| Compound | Symmetry | Functional | ΔEf [eV/atom] |
|---|---|---|---|
| monoclinic Rb₄HClBr₂ | P2/m | PBEsol | -1.45 |